Calculated properties

r2SCAN+rVV10 predicts that the etch step (*O)2SiF2 + HF(g) + NH3(g) → (*O)SiF3 + *OH + NH3(g) (HF breaking the Si-O back bond, with NH3 as the proton's relay) on F-terminated α-quartz SiO2(0001) (9.7 F/nm²) (in-plane cell area of 1.44 nm²) (remark: the saddle covers only a later part of the step) has a Si-F distance at the transition state (a bond that the reaction forms) of 1.59 Å, a N-H distance at the transition state (a bond that the reaction forms) of 1.01 Å, a O-H distance at the transition state (a bond that the reaction forms) of 1.16 Å, a scissile F–H bond length in the transition structure of 3.57 Å, a scissile N–H bond length in the transition structure of 1.35 Å and a scissile Si–O bond length in the transition structure of 2.23 Å.
transition-state theory on r2SCAN+rVV10 predicts that the reaction [C4H4N]* + MoCl5 → Cl* + [C4H4N]MoCl4 at a full inhibitor layer of pyrrole (bound by pyrrole + OH* → C4H4N* + H2O; 2.7 per nm²), less one molecule per cell, on amorphous Al2O3 surface with an OH density of 7.2 nm⁻² (supercell area 1.11 nm², p_gas = 10 Pa) (remark: not checked against measurements; from a constrained structure, not a true saddle; one patch of a glass that a learned potential made; the slab has a lower form; with estimated vibrations) has an activation energy for reaction out of the adsorbed state from the Arrhenius equation at 400 °C of 0.86 eV, a log10 A (s⁻¹), reaction from the adsorbed state, 400 °C of 13.2, a log10 of the forward rate constant from the adsorbed state (s⁻¹) at 400 °C of 6.8 and a log10 γ (γ = reaction probability per collision) at 400 °C of 0.0.
transition-state theory on r2SCAN+rVV10 gives the reaction [C5H9O2]* + HfCp(NMe2)3 → NMe2* + [C5H9O2]Hf(C5H5)(NMe2)2 (HfCp(NMe2)3 = (cyclopentadienyl)tris(dimethylamido)hafnium) at a full inhibitor layer of pivalic acid (bound by tBuCOOH + NH2* → C5H9O2* + NH3; 3.4 per nm²) on a-Si3N4 slab terminated by NH2 (4.3 nm⁻²) and NH (4.3 nm⁻²) (supercell area 1.16 nm², p_gas = 10 Pa) (remark: not checked against measurements; from a constrained structure, not a true saddle; its edge-sharing tetrahedra may be unusually reactive; one patch of a glass that a learned potential made; other bonds change too; the slab has a lower form; with estimated vibrations) an activation energy for reaction out of the adsorbed state from the Arrhenius equation at 250 °C of 6.49 eV, a log10 A (s⁻¹), reaction from the adsorbed state, 250 °C of 11.0, a log10 of the forward rate constant from the adsorbed state (s⁻¹) at 250 °C of -51.5 and a log10 γ (γ = reaction probability per collision) at 250 °C of -64.5.
r2SCAN+SOC + Boltzmann transport with a constant mean free path gives cubic Laves phase Ir2Y (r²SCAN geometry) (remark: the same calculation in r2SCAN missed its lab check; the mean Hall coefficient's sign depends on the scattering that is assumed) a weak-field ordinary Hall coefficient at 295 K of -0.192 ×10⁻¹⁰ m³/C.
hybrid DFT (HSE06) predicts that Nd-doped wurtzite AlN with Nd on 8.33% of cation sites (fully relaxed, single Al44Nd4N48 SQS) has a c-axis longitudinal acoustic velocity with piezoelectric stiffening of 9.72 km/s.
DFT (r2SCAN) gives wurtzite GaN co-doped with Ca (16.7% of cation sites) and Ge (16.7% of cation sites) (fully relaxed, one Ga32Ca8Ge8N48 SQS, lowest unconstrained polarization switching pathway found for 48 f.u.) (remark: not checked against measurements) a ferroelectric switching energy barrier of 77.0 meV per formula unit.
RPBE//rev-vdW-DF2 gives the reaction cyclo[CCCCH(O)CH]* → CCHCH(O)CC* on Ru(10-15) an activation energy (Ea) relative to the adsorbed reactant state of 0.77 eV.
HSE06+rVV10 on r2SCAN+rVV10 geometries gives free-standing monolayer h-BN with a four-atom hole (one N and its three neighbours) whose 6 rim atoms each carry one H, plus one adsorbed Co atom (remark: not checked against measurements) an energy barrier for passing through the monolayer from the landing site of 0.74 eV.
transition-state theory on optB88-vdW//r2SCAN+rVV10 gives tricarbonyl(trimethylenemethane)ruthenium adsorbed on a full inhibitor layer of butylphosphonic acid (bound by BuPO3H2 → PC4H10O3* + ½ H2; 5.6 per nm²), less one molecule per cell, on clean TiN(100) (supercell area 1.78 nm², p_gas = 10 Pa) (remark: not checked against measurements; with estimated vibrations) a log10 of the equilibrium fractional coverage by the intact molecule at 250 °C, ignoring reactions of -7.8.
LAK on r2SCAN geometries gives an O atom (bonded to 2 In and 2 Zn; 3.80 Å from the defect) at an O vacancy holding two H (charge +2; as one H on metal and a hydroxyl; the missing O was bonded to 2 In and 2 Zn; nearest metals Zn at 1.9 Å, In at 2.2 Å, In at 2.2 Å, Zn at 2.6 Å and Zn at 3.5 Å) in In-Ga-Zn oxide (amorphous, 2:1:1 metal atomic ratio) (remark: such values missed their lab check; a learned potential made the glass) a ¹⁷O NMR quadrupolar coupling parameter C_Q of 2.75 MHz.
hybrid DFT (HSE06) predicts that wurtzite AlN with Mg on 6.25% of the cation sites and W on 2.08% of the cation sites (stress-free, one quasi-random Al44Mg3WN48 cell) has a c-axis longitudinal acoustic velocity with piezoelectric stiffening of 10.26 km/s.
RPBE gives a lone iridium adatom at an A step on Ir(111) whose edge has titanium in every second site (remark: the added element's arrangement is assumed) an adatom energy at the step bottom relative to the terrace of -1.466 eV.